According to GGA-PBEsol, BaTeCl (C2/m) has an E_form of -1.87 eV/atom.

According to r2SCAN+D3(BJ)-ATM+SOC, NbGe₂ (I4/mmm) (+1.5% biaxial strain in the (001) plane) has a V/N of 16.5 Å3/atom.